{"formula": "(0001) face of beta-Si3N4 bearing 6.0 NH2 and 6.0 NH species per square nanometre", "case": "surface N atom (bonded to 2 Si, and to Hf of the adsorbate; 1.5 Å below the adsorbate-free surface's top heavy atom) beside the adsorbed product of the step N-H* + HfI4 → N-HfI3* + HI, areal coverage of 0.67 per square nanometer", "xc": "HSE06 ΔSCF on r²SCAN+rVV10 geometries", "remark": "its lab check passed, but had no case like this; the product may have lower forms", "N 1s BE (vs. E_vac of the adsorbate-free surface, one-point calibration to experiment) [eV]": 399.95, "ΔBE(N 1s) vs. the substrate peak [eV]": -0.49}